First-principles data

A surface Hf atom (bonded to 4 F and 4 O; 2.2 Å below the adsorbate-free surface's top heavy atom) beside intact adsorbed H2S on F-terminated m-HfO2(-111) (18.3 F nm⁻²) (coverage 0.76 per nm²) was studied in HSE06 ΔSCF on r²SCAN+rVV10 geometries (remark: its lab check passed, but had no case like this; the surface is metastable, as it has a lower form; a bond of the surface opens; less sure for a transition metal in a compound), where its Hf 4f7/2 binding energy shift relative to the substrate peak equals 1.03 eV.